## a shorted capacitor of wurtzite Al0.67Sc0.33N (0001) between Al(111) electrodes, 12 cation planes thick, ordered alloy with zigzag chains of the rarer cation, fcc Al strained to fit the film, abrupt single-domain model
LDA on r²SCAN+rVV10 geometries results
remark: not checked against measurements; an electrode reconstructed
out-of-plane E-field in the film (negative if depolarizing): 0.6 MV/cm

## H-covered GaN(0001), reaction Ga(CH3)3(g) + H* → Ga(CH3)2* + CH4(g) (exchange with a surface group; the molecule's C atom bonds to the surface group's H atom, and the rest of the molecule stays on the surface) at a surface Ga atom, H on three top atoms in four, 1.05 nm² cell
RPBE//r²SCAN+rVV10 results
remark: not checked against measurements; other bonds change too
barrier height with respect to the start of the path: 2.16 eV
ETS relative to separated reactants: 1.96 eV

## O_i in a-In-Ga-Zn-O (In:Ga:Zn = 5:1:6), site hosting a peroxo group at defect charge 0, one O neighboring Zn at 2.04 Å and In at 2.22 Å, its partner three In at 2.36, 2.44 and 2.47 Å, Fermi level at the bottom of the conduction band, with respect to 1/2 O2
HSE06 results
remark: a learned potential made the glass; not checked against measurements, and a related check on crystals missed; one site in one model
E^f (q = 0): 0.82 eV

## Si2Cl6 adsorbed on hydroxylated wurtzite ZnO(10-10), with 3.0 terminal OH, 3.0 bridging OH and 3.0 H2O per nm², coverage 0.75 per nm², intact
r²SCAN+rVV10 results
remark: at best metastable, as a reacted form is lower in r2SCAN+rVV10; a bond of the surface opens
net Bader charge of the adsorbate: -0.02 e
shift in the local vacuum level above the surface upon adsorption: 1.17 eV

## extra Mo atom in fluorosilicate glass (SiOF) with 7% F, charge state 0, ground-state site in each structural model, averaged over models
r²SCAN results
remark: the glass is a bond-switching model
net Bader charge of Mo: 1.06 e
total magnetization: 4 Bohr magnetons

## amorphous In-Ga-Zn oxide (In:Ga:Zn = 10:1:1), In atom (neighbours O at 2.06, 2.12, 2.13, 2.19 and 2.24 Å; nearest metal In at 3.23 Å; 2.27 Å from the defect) at an O vacancy (charge +2; the missing O was bonded to 3 In and 1 Zn; nearest metals Zn at 2.3 Å, In at 2.3 Å, In at 2.4 Å, In at 2.7 Å and Zn at 3.1 Å)
HSE06 ΔSCF on r²SCAN geometries results
remark: not checked against measurements; a learned potential made the glass; without the cell's charged background, about 0.2 eV higher per unit of positive charge
In 3d binding energy relative to the average for indium in the defect-free film: 0.54 eV

## dissociation of adsorbed AlI into adsorbed Al and I on Cu(111)
harmonic transition-state theory on optB88-vdW//rev-vdW-DF2 results
remark: the same calculation in rev-vdW-DF2 missed its lab check on barriers; an earlier saddle may be higher
log10(kf/s⁻¹) at 200 °C: 9.5
log10(kf/s⁻¹) at 300 °C: 10.1
log10(kf/s⁻¹) at 400 °C: 10.5
log10 of the site-normalized backward rate constant in s⁻¹ at unit coverages, 300 °C: 12.2
log10 of the reactive sticking coefficient at 300 °C: 0.0

## interstitial O in a stack of amorphous SiO2 between Mo(110) electrodes with 1.8 more O per nm², 7.3 Å from the outermost electrode plane at interface 1, in a-SiO2, 8.9×10¹³ cm⁻²
LAK results
remark: one site in one model; includes another atom's leaving its site; only metastable here; a level is partly filled, so the charge isn't a whole one
Bader charge transfer from defect to electrode, in electrons gained by the electrode: -0.54
QTAIM atomic charge of O: -1.18 e